Computed values

Formula, Symmetry, System, Method, Result
ordered Rb0.5Li0.5GaS2, I-4, (100) plane strained biaxially by +3%, HSE06, wavenumber of the lowest-lying optical phonon at the Brillouin zone centre (negative if imaginary) -74.71 cm⁻¹
ordered ZnS0.4Se0.4Te0.2, R3m, -, r²SCAN, wavenumber of the lowest-lying optical phonon at the Brillouin zone centre (negative if imaginary) 36.30 cm⁻¹; direction-averaged lattice contribution to the thermal conductivity at 300 K 9.465 W m⁻¹ K⁻¹; lattice thermal conductivity perpendicular to the c axis at 300 K 10.87 W m⁻¹ K⁻¹; orientation-averaged phonon thermal conductivity at 300 K for isotopically pure material 9.844 W m⁻¹ K⁻¹